transition-state theory on optB88-vdW//r2SCAN+rVV10 run on clean Mo(110), triethylaluminium adsorbed on a full inhibitor layer of (dimethylamino)trimethylsilane (bound by SiMe3(NMe2) → SiC5H14N* + ½ H2; 2.0 per nm²), 1.54 nm² surface unit cell (remark: not checked against measurements; the inhibitors move aside, over an unknown barrier; with estimated vibrations) finished: Arrhenius activation energy of molecular desorption (250 °C) = 1.11 eV, log10 of the rate constant of molecular desorption in s⁻¹ (150 °C) = 6.6, log10 of the rate constant of molecular desorption in s⁻¹ (250 °C) = 9.2, log10 of the rate constant of molecular desorption in s⁻¹ (350 °C) = 10.9
rev-vdW-DF2 run on IrO2(a) → IrO(a) + O(a) on the Ir(211) facet (remark: this method puts whole depositions too far uphill) finished: reaction energy (each species adsorbed separately) = -0.89 eV
PBEsol on rescaled r2SCAN geometries run on Ru (P63/mmc), unsupported Ø 0.61 nm nanowire with [10-10] axial orientation, made, 10-atom repeat unit (remark: functionals differ widely on its moments) finished: density of states at the Fermi level = 1.59 states/(eV atom)
harmonic transition-state theory on optB88-vdW//rev-vdW-DF2 run on elementary step SiCl2I2* + * → SiCl2I* + I* on NiSi2(111) with Si termination (remark: the same calculation in rev-vdW-DF2 missed its lab check on barriers) finished: log10 of the forward rate constant in s⁻¹ (200 °C) = 8.8, log10 of the forward rate constant in s⁻¹ (300 °C) = 9.4, log10 of the forward rate constant in s⁻¹ (400 °C) = 9.9, log10 of the backward rate constant in s⁻¹ (300 °C, per site at unit coverages) = -1.6, log10 of the reaction probability per collision from the gas (300 °C) = -1.9
rev-vdW-DF2 run on otherwise H-passivated (110) surface of Si, band of the torsion of SiH bonded to Si (mixed with the wag of H bonded to two Si; one mode per cell) at the reacting site after the step Si2H5* → SiH* + SiH4(g) (at two bonded surface atoms (Si-Si2H5 and Si-H)), 1.3 nm² supercell (remark: the product may have lower forms; less sure, as it couples to atoms that were held) finished: harmonic wavenumber = 432 cm-1
HSE06 ΔSCF run on HfO2 on GaAs(110), As atom (bonded to 4 Ga at 2.44 to 2.63 Å; 2.8 Å into the GaAs from the interface) in a stack (remark: atoms' shifts narrowly missed their lab check; one small model of the interface) finished: core-level As 3d binding-energy shift (relative to the mean line inside the GaAs) = 0.01 eV
r2SCAN run on amorphous Ga-Zn-O with Ga:Zn = 1:5, Zn atom (bonded to 3 O; to 4 O without the defect; 1.89 Å from the defect) at an O vacancy (charge +2; the missing O was bonded to 4 Zn; nearest metals Zn at 1.9 Å, Zn at 2.4 Å, Zn at 2.7 Å, Zn at 2.8 Å and Ga at 3.1 Å) (remark: such values missed their lab check; a learned potential made the glass; includes a lasting rearrangement of the glass) finished: quadrupole coupling C_Q of ⁶⁷Zn = 50.1 MHz, field-gradient asymmetry η = 0.64
PBE0-D3(BJ)//ωB97X-D3(BJ) run on dissociation of an isolated ScCl3(OH2) molecule into ScCl2(OH2) and Cl⁻ upon capture of a free electron (remark: not checked against measurements) finished: thermochemical threshold energy at 0 K = 1.62 eV
LAK on r2SCAN geometries run on amorphous In-Ga-Zn oxide (In:Ga:Zn = 2:2:1), O atom (of a hydroxyl; neighbours Ga at 1.92 Å (which has 5 O), In at 2.29 Å (6 O), In at 2.43 Å (5 O); H at 1.004 Å; 1.0 Å from the defect) at interstitial H (charge -1; as a hydroxyl; nearest metals Ga at 2.4 Å, Zn at 2.6 Å, Zn at 2.6 Å, In at 2.8 Å and Ga at 2.9 Å) (remark: such values missed their lab check; a learned potential made the glass; it may ionize in a larger cell; metals trap two of the electrons, and in HSE06 such forms are almost never as stable as charge +1; the sign means little, as η is near 1) finished: quadrupole coupling C_Q of ¹⁷O = -4.31 MHz, field-gradient asymmetry η = 0.86
rev-vdW-DF2 run on Ti(N(CH3)2)(NH2)* → Ti(NH2)* + N(CH3)2* on the N/Ti-terminated TiN(100) surface (remark: this method missed its lab check) finished: activation barrier from the adsorbed reactant = 2.00 eV
ωB97X-D3(BJ) run on gaseous GaH2Br⁺, doublet, cation of: bromodihydridogallium finished: Ga-H distance (center to ligand) = 1.529 Å, Ga-Br distance = 2.523 Å, Br-Ga-H angle = 102 degrees, H-Ga-H angle = 156 degrees
transition-state theory on r2SCAN+rVV10 (no better than guessing on published processes) run on clean Cu(111) vs. SiOCH modelled as methylated a-SiO2 with 2.8 Si-CH3/nm² and 1.4 OH/nm², initial uptake of TaCl5 after the inhibitor aniline (100 Pa; a full layer wherever it stays), partial pressure of the precursor: 10 Pa (remark: this method missed its lab check on sticking probabilities; first steps on ideal surfaces, not a film's selectivity; one patch of a glass that a learned potential made; the slab may have a lower form; this approach missed its lab check on selectivity; uptake on SiOCH is rough) finished: log10 of the uptake rate on Cu(111) over that on SiOCH (250 °C) = -25.1
r2SCAN run on am-InGaZnO4, In atom (bonded to 5 O at 2.04 to 2.17 Å), defect-free, melt-quenched sample 1 (remark: such values missed their lab check, which had only other elements; a learned potential made the glass) finished: quadrupole coupling C_Q of ¹¹⁵In = -161 MHz, field-gradient asymmetry η = 0.74
r2SCAN run on polar orthorhombic (Pca21) HfO2 with Gd on 6.25% of the cation sites and Nb on 6.25% of the cation sites, stress-free, one quasi-random Hf28Gd2Nb2O64 cell, uniform polarization reversal with oxygen crossing the cation planes, through Pbcm (remark: the same calculation in r2SCAN+rVV10 missed its lab check; real films switch at far lower fields) finished: intrinsic coercive field from the path's steepest slope (forward) = 18.1 MV/cm, intrinsic coercive field from the path's steepest slope (backward) = 17.8 MV/cm
r2SCAN run on amorphous In-Zn-O with In:Zn = 1:1, O atom (bonded to 3 In and 1 Zn; 3.84 Å from the defect) at an O vacancy holding one H (charge +1; as H on metal; the missing O was bonded to 4 In; nearest metals In at 2.1 Å, In at 2.2 Å, In at 2.8 Å, Zn at 3.2 Å and In at 3.2 Å) (remark: not checked against measurements; a learned potential made the glass; includes a lasting rearrangement of the glass; without the cell's charged background, about 0.2 eV higher per unit of positive charge; with the core hole its sign may differ) finished: initial-state O 1s binding-energy shift (relative to its element's mean in the defect-free film) = 0.17 eV, initial-state O 1s binding-energy shift (relative to the same atom without the defect) = 0.11 eV
HISS run on stack of SiO2 on the polar faces of GaN, GaN–SiO2 interface 1, at the gallium face (0001) of GaN (remark: one small model of the interface; the same calculation in HSE06 missed its lab check) finished: valence band offset (VBM of GaN less that of amorphous SiO2) = 1.33 eV, conduction band offset (CBM of amorphous SiO2 less that of GaN) = 3.16 eV
r2SCAN run on Al1 N1 Ti2 (P63/mmc), Si_Al finished: Bader charge of Si = -1.64 e, magnetic moment of Si = 0.0 μB, relaxation volume = -4.2 Å³, shortest Si-Ti distance = 2.78 Å, shortest Si-Al distance = 3.00 Å
RPBE ΔSCF on r2SCAN+rVV10 geometries run on clean C54 TiSi2(001) surface, F atom (bonded to Ti of the surface; one of 3 alike) of reacted SF6 (split into F3S (on Si) and 3 × F (on Ti)), coverage = 0.64/nm2 (remark: its lab check passed, but had no case like this; the thin slab distorts; the surface is metastable, as it has a lower form; other products may be lower) finished: core-level F 1s binding energy (from the Fermi level, calibrated to one measured line) = 683.76 eV
PBE0-D3(BJ)/SMD//B3LYP-D4 with 12 explicit outer waters run on the aqueous equilibrium [Al(H2O)6]³⁺ + NCS⁻ ⇌ [Al(NCS)(H2O)5]²⁺ + H2O, ligand, in any protonation state: thiocyanate (remark: the same calculation in ωB97M-V/SMD missed its lab check; the method's mean absolute error on like measurements is 2.2 log units) finished: log10 of the binding constant at 25 °C = 1.2
r2SCAN+rVV10 run on rock salt GaN with Lu on 25% of the cation sites, stress-free, one quasi-random Ga36Lu12N48 cell finished: volume per cation site = 20.90 Å³
LC-ωPBE-D3(BJ)/SMD//B3LYP-D4 with no outer waters run on conversion of aqueous [Co(H2O)6]²⁺ to [Co(C6H5O3)(H2O)4]⁺ with uptake of one C6H5O3⁻ and loss of 2 H2O, ligand, in any protonation state: maltolate (remark: the same calculation in ωB97M-V/SMD missed its lab check; the method's mean absolute error on like measurements is 8.8 log units) finished: log10 of the binding constant at 25 °C = 15.2
r2SCAN + a Boltzmann size-effect model run on LuNi2Si2 (I4/mmm), (110) top surface, current along [1-11], single crystal with fully diffuse surfaces (remark: not checked against measurements; its bulk resistivity comes from a calculation that missed its lab check) finished: thin-film resistivity at 295 K (5 nm thick) = 20.4 μΩ cm, thin-film resistivity at 295 K (10 nm thick) = 17.1 μΩ cm, thin-film resistivity at 295 K (20 nm thick) = 15.4 μΩ cm
harmonic transition-state theory on RPBE//rev-vdW-DF2 run on Al(C2H5)I2* → AlI2* + C2H5* on Al-terminated Al3Ti(110) finished: log10 of the forward rate constant in s⁻¹ (200 °C) = 8.3, log10 of the forward rate constant in s⁻¹ (300 °C) = 9.0, log10 of the forward rate constant in s⁻¹ (400 °C) = 9.5, log10 of the backward rate constant in s⁻¹ (300 °C, per site at unit coverages) = 9.1, log10 of the reaction probability per collision from the gas (300 °C) = -1.1
ωB97M-V//ωB97X-D3(BJ) run on gas-phase dissociation Ir(EtCp)(C2H4)⁻ → Ir(EtCp)⁻ + C2H4 (remark: not checked against measurements) finished: dissociation energy at 0 K = 2.73 eV
PBEsol (partly with r2SCAN force constants) + T-matrix and Boltzmann transport run on monoclinic Ga2O3, Fe_Ga, Ga_oct site, q = 0, total spin moment 5 μB per defect, 1×10²⁰ defects cm⁻³ (remark: the same calculation in r2SCAN missed its lab check; leaves out scattering by the defect's spin or reorientation; the change in the bonds probably reaches beyond the atoms calculated; the longest shear waves are probably too slow) finished: mean phonon-defect scattering rate (1 THz) = 0.019 ns⁻¹
r2SCAN-D4//ωB97X-D3(BJ) run on gas-phase ion-pair formation e⁻ + AlMe(Me-amd) → Al(Me-amd)⁺ + CH3⁻ + e⁻, Me-amd: N,N'-dimethylacetamidinato (remark: not checked against measurements) finished: thermochemical threshold energy at 0 K = 8.62 eV
DD-PBE0 on HSE06 geometries run on beta-Si3N4, Cr_Si, charge -2, spin 2, about Cs symmetry, nucleus: Si with 4 N at 1.66 to 1.75 Å, 3.11 Å from the atom with the most spin, mean of 2 alike finished: net spin on the atom (in its Voronoi cell) = 0.015 electrons
RPBE//rev-vdW-DF2 run on the reaction SiI3N(C(CH3)(NCH(CH3)2))(CH(CH3)2)* → iPr-amd* + SiI3* on Ni-terminated δ-Ni2Si(100) (axes b < a < c), iPr-amd: N,N'-diisopropylacetamidinate (remark: the path may rise further; only an estimate, as no saddle converged; further bonds break past the saddle) finished: energy of the transition state relative to the gas-phase reactant = 0.61 eV
RPBE on r2SCAN geometries run on MoSi2 (I4/mmm), Li on Mo's site, rich limits set by the pure elements or spontaneous vacancies, ignoring other compounds (remark: not checked against measurements; may not be converged with the cell's size) finished: solution energy (Mo-rich, Li from bulk Li) = 2.59 eV, solution energy (Si-rich, Li from bulk Li) = 1.21 eV
vdW-DF2 run on CH3 adsorbed on bare RuAl(110), coverage 1.00 per nm², intact (remark: the same calculation in r2SCAN+rVV10 missed its lab check) finished: adsorption energy (negative if bound) = -1.41 eV
harmonic transition-state theory on RPBE//rev-vdW-DF2 run on reaction Al(C2H5)(Cp)* → Al(C2H5)* + (Cp)* on Al-terminated θ-CuAl2(001) (remark: the saddle has no imaginary mode on a rigid slab) finished: log10 of the backward rate constant in s⁻¹ (300 °C, per site at unit coverages) = 7.8
HSE06-D3//r2SCAN+rVV10 run on AlF3 adsorbed on α-cristobalite SiO2(101) with 4.9 × 10¹⁴ single silanols per cm², 0.61 intact molecules per nm² (remark: the same calculation in r2SCAN+rVV10 missed its lab check; counts from the monomer, though the vapour can be largely dimers) finished: adsorption energy (negative if bound) = -1.92 eV